DFT-PBE predicts that ruthenium mercury carbide (Ru3HgC) [R-3m, No. 166] has a lattice constant a of 5.805 Å, a lattice constant c of 7.106 Å, a density of 12.39 g/cm³, a mean distance to the nearest neighbour of 2.222 Å and a mean distance from C to its 6 nearest neighbours of 2.052 Å. PW91 predicts that CaIn2Si2 [P4mm] has a density of states within about 0.4 eV of the Fermi level of 0.186 states/eV per atom.